DFT results

| Compound | Space group | Functional | Remark | Result |
|---|---|---|---|---|
| (10-10)-oriented hexagonal Hf<sub>2</sub>ZnN surface | P6<sub>3</sub>/mmc | r²SCAN | - | specific surface energy 1.66 J/m^2 |
| cubic Al (110)/triclinic Te<sub>3</sub>SeO<sub>8</sub> (001) interface | - | r2SCAN+rVV10 with HSE06 band edges | this method failed a lab check: a barrier's change between two metals on one substrate | φ<sub>Bn</sub> 0.712 eV; φ<sub>Bp</sub> 3.20 eV |
| In0.6875Ga0.3125As/In0.3125Al0.6875As on In0.5Al0.5As(001) | - | HSE06 + SOC | - | band offset CBM(In<sub>0.3125</sub>Al<sub>0.6875</sub>As) − CBM(In<sub>0.6875</sub>Ga<sub>0.3125</sub>As) 0.898 eV; band offset VBM(In<sub>0.6875</sub>Ga<sub>0.3125</sub>As) − VBM(In<sub>0.3125</sub>Al<sub>0.6875</sub>As) 0.350 eV; calculated band gap E<sub>g</sub> of In<sub>0.6875</sub>Ga<sub>0.3125</sub>As 0.479 eV; calculated band gap E<sub>g</sub> of In<sub>0.3125</sub>Al<sub>0.6875</sub>As 1.73 eV |
| monoclinic TaON (100)/4H SiC (11-20) | - | r2SCAN+rVV10 | - | work of interfacial separation 3.60 J/m^2; shortest nearest-neighbor distance across the interface 1.65 Å; dipole-induced potential shift at the interface 0.189 eV |
| amorphous SiO<sub>2</sub>/IrW interface | - | r²SCAN | a learned potential made the glass | effective metal work function 4.35 eV; work function of the separated electrode 4.68 eV; unrelaxed work of separation 1.06 J/m^2 |
| cubic VN (100)/orthorhombic Sc<sub>2</sub>Te<sub>3</sub> (001) interface | - | r2SCAN+rVV10 with HSE06 band edges | this method failed a lab check: a barrier's change between two metals on one substrate | φ<sub>Bn</sub> 0.254 eV; φ<sub>Bp</sub> 0.0746 eV |
| tetragonal MnPd (101)/orthorhombic MgB<sub>4</sub> (001) | - | r2SCAN+rVV10 | - | shortest nearest-neighbor distance across the interface 2.20 Å; dipole-induced potential shift at the interface 0.246 eV |
| cubic Nb (110)/cubic YN (100) interface | - | r2SCAN+rVV10 with HSE06 band edges | this method failed a lab check: a barrier's change between two metals on one substrate | φ<sub>Bn</sub> -0.238 eV; φ<sub>Bp</sub> 1.30 eV |
| amorphous Hf<sub>2</sub>Tm<sub>2</sub>O<sub>7</sub>/4H-SiC | - | dielectric-dependent PBE0 | a learned potential made the glass; 4f levels left out | calculated forbidden gap width of the dielectric 6.10 eV |
| cubic MgAl<sub>2</sub>O<sub>4</sub> (100)/tetragonal AgAlS<sub>2</sub> (101) heterointerface | - | r2SCAN+rVV10 with HSE06 band edges | - | band offset VBM(MgAl<sub>2</sub>O<sub>4</sub>) − VBM(AgAlS<sub>2</sub>) -2.81 eV; band offset CBM(MgAl<sub>2</sub>O<sub>4</sub>) − CBM(AgAlS<sub>2</sub>) 1.27 eV |
| W/BeTe (001) interface | - | r²SCAN | - | interface energy 2.37 J/m^2 |
| Pnma SrZrO3(101) on Fd-3m Ge(100), fit 3 | - | r2SCAN+rVV10 with HSE06 band edges | - | band offset VBM(SrZrO<sub>3</sub>) − VBM(Ge) -3.31 eV; band offset CBM(SrZrO<sub>3</sub>) − CBM(Ge) 1.32 eV |